An O atom (of a hydroxyl; neighbours Ga at 1.89 Å (which has 4 O), Zn at 2.01 Å (5 O); H at 0.971 Å; 0.97 Å from the defect) at interstitial H (charge +1; as a hydroxyl; nearest metals Zn at 2.2 Å, Ga at 2.4 Å, In at 2.7 Å, Ga at 2.8 Å and In at 2.9 Å) in a-InGaZnO₄ (1 eV broadening, energy scale calibrated to ZnO's measured peak) was studied in LAK with a full core hole on r2SCAN geometries (remark: not checked against measurements; a learned potential made the glass), where its cross section at the 1st of 2 maxima in the O K-edge NEXAFS spectrum equals 1.29 Mb and its σ_abs at O K-edge peak 2 of 2 equals 0.40 Mb.